formula, symmetry, theory, result
V2S, P4/nmm, r2SCAN+rVV10, density of states within about 0.2 eV of the Fermi energy 0.682 states/eV per atom
TaNbMo₂C₃, R3m, GGA-PBEsol, density of states within about 0.2 eV of the Fermi energy 0.461 states/eV per atom; isotropic shear modulus μ (Hill approximation) 137.7 GPa; Hill-averaged Young's modulus 356.8 GPa; elastic stiffness c11 503.7 GPa; elastic stiffness c12 149.4 GPa; elastic stiffness c13 207.3 GPa
Bi₂AsN, P4/mmm, PBEsol+SOC, density of states within about 0.2 eV of the Fermi energy 0.228 states/eV per atom
Ir₄N, Pm-3m, DFT-LDA, density of states within about 0.2 eV of the Fermi energy 1.432 states/eV per atom